Simulation summary

## Nb6VPd (I4/mmm), copper atom occupying a palladium lattice site (Cu(Pd)), on 1 of 4 sublattice sites
HSE06 results
remark: doubtful: it includes the strain energy of another functional's geometry
substitution energy E_sub: 1.26 eV

## Sc2Pd2Pt2Zn3 (Cm)
LDA results
remark: doubtful: it includes the strain energy of another functional's geometry
ΔEf: -0.80 eV per atom

## NaFe2Sb2 (I4/mmm)
PBEsol results
average volume per atom: 20.5 Å³ per atom

## VWRu6 (P-6m2), neutral ruthenium vacancy (Vac(Ru)) (site 1 of 2), 24-site supercell
HSE06 results
electronic DOS in a window of about ±0.4 eV centered on the Fermi energy: 0.748 states/eV per atom

## Sc4CuTe (P2_1/m), iodine atom occupying a tellurium lattice site (I(Te)), on 1 of 4 sublattice sites
HSE06 results
substitution energy E_sub: 1.45 eV

## Pt5Sn (Cmmm), (100)-oriented surface, film thickness 10.0 Å
r2SCAN+SOC results
γ_surf: 1.66 J m⁻²

## LaScTiIr2 (I-4m2)
MACE-MPA-0 (machine-learned potential) results
Voigt–Reuss–Hill shear modulus: 22.09 GPa
Young's modulus (Voigt–Reuss–Hill average): 62.15 GPa
c11: 142.8 GPa
c12: 88.45 GPa
c13: 97.25 GPa
c33: 146.3 GPa

## RhCoNiAl3 (P4mm), (110) surface, 8.2 Å film
BEEF-vdW results
electronic DOS in a window of about ±0.2 eV centered on the Fermi energy: 0.458 states/eV per atom
spin polarization around the Fermi energy: -3.22 %
maximum local spin moment: 0.330 μB

## Ta5Mo2, (0001) film, about 13 Å thick ({111} on the underlying cubic axes), with V for the outermost Ta
PBEsol results
net magnetic moment μ: 0.25 μB per atom

## YZrMo4 (F-43m), hafnium atom occupying a zirconium lattice site (Hf(Zr)), on 1 of 4 sublattice sites
PBEsol results
electronic DOS in a window of about ±0.4 eV centered on the Fermi energy: 0.869 states/eV per atom

## Fe3Co3Ni4 (P3m1)
PBEsol results
electronic DOS in a window of about ±0.4 eV centered on the Fermi energy: 1.133 states/eV per atom
spin polarization around the Fermi energy: -37.87 %
maximum local spin moment: 2.362 μB

## USi2 (I41/amd), (100) surface, 3.8 Å film
HSE06 results
remark: doubtful: it includes the strain energy of another functional's geometry
γ_surf: 1.73 J m⁻²